First-principles data

Within r2SCAN+rVV10, Co(0001) on HfO2(100) (polar orthorhombic hafnia structure) is found to have a separation between the metal and substrate slabs of 1.53 Å.

Within r2SCAN+rVV10, the Rh(001)–MgF₂(110) (rutile structure) interface is found to have a separation between the metal and substrate slabs of 2.11 Å.

Within r2SCAN+rVV10, the Rh(111)–YF₃(111) (β-YF3 structure) interface is found to have a separation between the metal and substrate slabs of 2.00 Å.

the Ir(001)–Sr-terminated SrZrO₃(101) (orthorhombic perovskite structure) interface was studied in r2SCAN+rVV10, where its separation between the metal and substrate slabs equals 2.28 Å.

the Ru(0001)–CaSnO₃(001) (orthorhombic perovskite structure) interface was studied in r2SCAN+rVV10, where its separation between the metal and substrate slabs equals 1.36 Å.

the Nb(110)–ZrO₂(110) (polar orthorhombic hafnia structure) interface was studied in r2SCAN+rVV10, where its separation between the metal and substrate slabs equals 1.51 Å.

the Fe(110)–Y₂O₃(110) (bixbyite structure) interface was studied in r2SCAN+rVV10, where its separation between the metal and substrate slabs equals 2.05 Å.

Within r2SCAN+rVV10, the NiAl(110)–HfO₂(100) (polar orthorhombic hafnia structure) interface is found to have a separation between the metal and substrate slabs of 1.80 Å.